DFT results

Within r2SCAN meta-GGA, LaNi3PtAl6 in Amm2, No. 38 (using the LaNi3PtGa6 cell parameters) is found to have a DOS within ~0.4 eV of E_F of 0.408 states/eV per atom.
Ta2WSi3C6 in P3m1, No. 156 was studied in HSE06 hybrid DFT, where its DOS within ~0.4 eV of E_F equals 0.175 states/eV per atom.
FeSn in C2/m, No. 12 (ferromagnetically ordered) was studied in BEEF-vdW, where its DOS within ~0.4 eV of E_F equals 0.762 states/eV per atom, its spin polarization near the Fermi level equals -40.05 % and its highest spin magnetic moment among all atomic sites equals 2.091 μ_B. Experiment gives FeSn (hexagonal, P6/mmm) an ordered moment of 1.5 μB (for Fe, neutron diffraction).
Within MS1, Ag12In3Bi in Im-3m, No. 229 (remark: doubtful: the k-mesh, or the interpolation on it, may be too coarse) is found to have a DOS within ~0.4 eV of E_F of 0.298 states/eV per atom.
Within PBEsol+SOC, Sr3V2Se7 in I4/mmm, No. 139 is found to have a DOS within ~0.4 eV of E_F of 0.591 states/eV per atom, a highest spin magnetic moment among all atomic sites of 1.226 μ_B and a maximum absolute local orbital moment of 0.022 μ_B.
Within r2SCAN+rVV10, Cr5B3 in I4/mcm, No. 140 (+1.5% (001) biaxial strain) is found to have a DOS within ~0.4 eV of E_F of 0.777 states/eV per atom.
Ru4PtNi in Cm, No. 8 (Cm-ordered, unlike-pair fraction 38%) was studied in r2SCAN meta-GGA, where its DOS within ~0.4 eV of E_F equals 1.151 states/eV per atom and its relative energy E_rel (reference: Amm2 ordering) equals 10.38 meV per atom.
Fe5BGe2 in I4/mcm was studied in DFT (PBEsol), where its DOS within ~0.4 eV of E_F equals 0.915 states/eV per atom, its spin polarization near the Fermi level equals -53.71 %, its isotropic shear modulus μ (Hill approximation) equals 83.18 GPa, its E_VRH equals 216.3 GPa, its C11 equals 331.9 GPa and its C12 equals 156.8 GPa.
Within mBEEF, AgCuHgGeSe4 in Ama2, No. 40 is found to have a DOS within ~0.4 eV of E_F of 0.395 states/eV per atom.
Sc2Co2Ge3 in Cmcm, No. 63 was studied in r2SCAN+rVV10, where its DOS within ~0.4 eV of E_F equals 0.642 states/eV per atom.
Within HSE06 hybrid DFT, NbMo2SiC4 in P3m1 (P3m1 order with 10% unlike pairs) is found to have a DOS within ~0.4 eV of E_F of 0.358 states/eV per atom.
Within TASK, Sc3Sb2Bi in P6_3/mmc, No. 194 is found to have a DOS within ~0.4 eV of E_F of 0.160 states/eV per atom.
Within r2SCAN meta-GGA, Cu2Cr3TaS8 in R-3m (remark: not the ground state) is found to have a DOS within ~0.4 eV of E_F of 0.120 states/eV per atom, a spin polarization near the Fermi level of 20.30 %, an isotropic shear modulus μ (Hill approximation) of 44.60 GPa, an E_VRH of 116.2 GPa, a C11 of 161.6 GPa and a C12 of 72.24 GPa.
Within HISS, HfZr3Co4Pt4In4 in P-43m (spins parallel) is found to have a DOS within ~0.4 eV of E_F of 0.130 states/eV per atom, a spin polarization near the Fermi level of 75.89 % and a highest spin magnetic moment among all atomic sites of 1.907 μ_B.
Within rVV10, Ti3Ni4Ge4 in Immm, No. 71 (+1% (001) biaxial strain) is found to have a DOS within ~0.4 eV of E_F of 0.624 states/eV per atom.
Nb3VSe10 in Pm (+2% biaxial strain in the (001) plane, other dimensions held) was studied in DFT-LDA, where its DOS within ~0.4 eV of E_F equals 0.278 states/eV per atom.
Within r2SCAN meta-GGA, Nb5Ge3 in I4/mcm, No. 140 (+0.5% (100) biaxial strain) is found to have a DOS within ~0.4 eV of E_F of 0.418 states/eV per atom, a strain energy E_s of 1.033 meV per atom and an average of the two in-plane principal stresses (tension taken as positive) of 1.942 GPa.
Within M11-L, TaTiW2 in Fm-3m is found to have a DOS within ~0.4 eV of E_F of 1.182 states/eV per atom.
ordered TiNiGe0.25Si0.75 in Pm, No. 6 (-0.5% uniaxial strain parallel to [100]) was studied in DFT (PBEsol), where its DOS within ~0.4 eV of E_F equals 0.538 states/eV per atom, its strain energy E_s equals 0.249 meV per atom and its axial stress under uniaxial loading (tensile positive) equals -1.136 GPa.
Ag3AlB8 in P6/mmm, No. 191 (using the Mg3AlB8 cell parameters) was studied in SG4, where its DOS within ~0.4 eV of E_F equals 0.236 states/eV per atom.
MoAsP in Pca2_1, No. 29 (+2% (001) biaxial strain) was studied in DFT (PBEsol), where its DOS within ~0.4 eV of E_F equals 0.268 states/eV per atom, its strain energy E_s equals 12.61 meV per atom and its average of the two in-plane principal stresses (tension taken as positive) equals 6.352 GPa.
Ta3W13 in Amm2, No. 38 (+2% uniaxial strain parallel to [010]) was studied in r2SCAN meta-GGA, where its DOS within ~0.4 eV of E_F equals 0.365 states/eV per atom, its strain energy E_s equals 6.817 meV per atom and its axial stress under uniaxial loading (tensile positive) equals 6.789 GPa.
Within DFT (PBEsol), Cu2Sn2Te3 in P2_1/c, No. 14 (at a pressure of 2 GPa) is found to have a DOS within ~0.4 eV of E_F of 0.314 states/eV per atom.
Within r2SCAN meta-GGA, YLuCr2O8 in I-4m2 (spins alternating (001) planes) is found to have a DOS within ~0.4 eV of E_F of 0.372 states/eV per atom, a highest spin magnetic moment among all atomic sites of 0.974 μ_B and an energy difference ΔE relative to the ferromagnetically initialised solution of 33.88 meV per Cr atom.
Within MS-B86bl, BAl6N6Sb in R3m, No. 160 is found to have a DOS within ~0.4 eV of E_F of 0.070 states/eV per atom.
Within WC, In2Pt in I4/mcm, No. 140 is found to have a DOS within ~0.4 eV of E_F of 0.401 states/eV per atom.
Within GAM, In6AlN5Sb2 in R3m is found to have a DOS within ~0.4 eV of E_F of 0.192 states/eV per atom.
Zr3Te in I-4, No. 82 was studied in HSE06 hybrid DFT, where its DOS within ~0.4 eV of E_F equals 0.564 states/eV per atom.
Gd3AlO in P-4m2, No. 115 (at a pressure of 3 GPa) was studied in HSE12s, where its DOS within ~0.4 eV of E_F equals 0.441 states/eV per atom and its highest spin magnetic moment among all atomic sites equals 7.121 μ_B.
PtSbSe in P2_13, No. 198 was studied in DFT (PBEsol), where its DOS within ~0.4 eV of E_F equals 0.431 states/eV per atom, its isotropic shear modulus μ (Hill approximation) equals 42.80 GPa, its E_VRH equals 114.2 GPa, its C11 equals 186.4 GPa, its C12 equals 79.42 GPa and its C44 equals 36.86 GPa.
V2MoO8 in C2/m, No. 12 (at a pressure of 6 GPa) was studied in DFT-LDA, where its DOS within ~0.4 eV of E_F equals 0.164 states/eV per atom.
Within DFT (PBEsol), LaPdZn in Pnma, No. 62 (+2% uniaxial strain parallel to [001]) is found to have a DOS within ~0.4 eV of E_F of 0.636 states/eV per atom, a strain energy E_s of 0.824 meV per atom and an axial stress under uniaxial loading (tensile positive) of 0.765 GPa.